[HSE] La3YO6 (Ia-3), N on O's site (remark: further charges may be stable): zero-phonon line for electron capture in charge state 0 = 2.32 eV, relaxation energy for electron capture in charge state 0 = 0.97 eV, average phonon energy ⟨ħω⟩ for electron trapping at a defect of charge 0 = 47 meV, lower bound on the HR factor for electron capture at charge 0 = 20.9, configuration-coordinate crossing-point barrier for electron capture by the 0 charge state = 0.47 eV, E_em (radiative e⁻ capture, initial charge 0) = 1.35 eV
[r²SCAN] PbP7(011) surface (P21/c), P termination above Pb, from the bulk band edges: IP = 4.63 eV
[r²SCAN] Ru7Ba2O18(010) surface (P-1), RuO2 termination above O, from the bulk band edges: IP = 5.79 eV
[r²SCAN] RuTiSr3O7(101) surface (I4mm), half a plane of O termination above RuO, O and Sr: E_vac − E_F = 4.03 eV
[r2SCAN+rVV10] ZrSe2S(10-1) surface (P21/m), S termination above 2 Se, from the bulk band edges: CBM depth below vacuum = 4.77 eV
[r²SCAN] KTm2Cu3Se5 (Cmcm), Cu and Tm on each other's sites, charge: 0 (remark: ends as another defect, in which an exchanged atom lies far from the site that it was given): E_f (close antisite pair) = 1.67 eV
[HSE] VNbF6(101) surface (P-1), half a plane of F termination above F, from the bulk band edges: IP = 5.57 eV
[r2SCAN+rVV10 with HSE06 band edges] C8H4F3N (P21/c), O(F), site 4e at 0.44 0.51 0.36, in equilibrium with the phases into which the crystal would decompose: ΔE_f(q = +1) with the Fermi energy at the VBM = 1.92 eV, ΔE_f(q = 0) with the Fermi energy at the VBM = 2.12 eV, ΔE_f(q = -1) with the Fermi energy at the VBM = 3.98 eV
[HSE] CaMg2Bi2 (P-3m1), C on Bi's site: acceptor ionization energy (0/-) = 0.01 eV, E_CBM - E(0/-) = 1.10 eV
[r2SCAN with HSE06 band edges] calcite-type ScBO3 (R-3c), H(i), in the growth that favours it most: ΔE_f(q = +1) with the Fermi energy at the VBM = -1.89 eV, ΔE_f(q = -1) with the Fermi energy at the VBM = 6.62 eV
[r2SCAN+rVV10] WVSb (I4/mmm): layer exfoliation energy = 34.0 meV Å⁻², E_exf = 58 meV atom⁻¹, exfoliation energy E_exf referenced to a more stable stacking sequence = 42.8 meV Å⁻², density of states D(E_F) of the free-standing layer = 0.43 per eV per atom, single-layer work function Φ = 4.64 eV
[r2SCAN with HSE06 band edges] Ga2Al2As2O9 (Pbam), Ga on As's site, in the growth that favours it most (remark: further charges may be stable): formation energy with the Fermi level at midgap = 1.60 eV